Calculated properties

DFT-PBEsol predicts that tetragonal Hf2LiO6Sb (space group I-42m) (at 8 GPa) has a lattice constant a of 5.467 Å, a lattice constant c of 8.066 Å, a density of 8.012 g/cm³, a mean distance to the nearest neighbour of 2.102 Å, a shortest distance from Li to its first shell of neighbours of 2.501 Å and a longest distance from Li to its first shell of neighbours of 2.734 Å.
DFT-PBE predicts that trigonal ordered Hf0.5Ti0.5Cr2 (space group P-3m1) has a lattice constant a of 4.969 Å and a lattice constant c of 7.939 Å.
DFT-PBEsol gives c-boron phosphide (-1% uniaxial strain along [111]) a lattice constant a of 4.508 Å, a density of 3.029 g/cm³, a mean distance to the nearest neighbour of 1.943 Å, a shortest distance from P to its first shell of neighbours of 1.943 Å, a longest distance from P to its first shell of neighbours of 1.955 Å and a mean transverse strain of 0.099 %. In the lab, unstrained BP (F-43m) shows a = 4.538 Å. In the lab, unstrained BP (cubic, F-43m) shows a density of 2.97 g/cm³.
DFT-PBE gives rhombohedral Bi2FeO6Ru (space group R3) a lattice constant a of 5.665 Å, a lattice constant c of 13.85 Å, a density of 8.683 g/cm³ and a mean distance to the nearest neighbour of 2.088 Å.
DFT-r2SCAN predicts that monoclinic Mo2N3W (space group C2/m) has a lattice constant a of 12.46 Å, a lattice constant b of 2.846 Å, a lattice constant c of 7.558 Å, a density of 11.51 g/cm³, a mean distance to the nearest neighbour of 2.168 Å and a β of the conventional cell of 115.9 °.
PBE+D3(BJ) gives monoclinic AgInO6P2 (space group C2) a lattice constant a of 5.330 Å, a lattice constant b of 9.210 Å, a lattice constant c of 5.622 Å, a density of 4.819 g/cm³, a mean distance to the nearest neighbour of 1.724 Å and a β of the conventional cell of 108.2 °.
DFT (LDA) gives orthorhombic HfGeO4 (hafnium germanate) (space group Cmmm) (+3% biaxial strain in the (001) plane) a lattice constant a of 6.648 Å, a lattice constant b of 6.773 Å, a lattice constant c of 2.971 Å, a density of 7.822 g/cm³, a mean distance to the nearest neighbour of 1.954 Å and a shortest distance from O to its first shell of neighbours of 1.937 Å.
DFT-PBEsol gives tetragonal NaNbO2S (space group P4/mmm) a lattice constant a of 3.913 Å, a lattice constant c of 4.972 Å, a density of 3.925 g/cm³, a mean distance to the nearest neighbour of 2.224 Å, a shortest distance from Na to its first shell of neighbours of 2.767 Å and a longest distance from Na to its first shell of neighbours of 2.767 Å.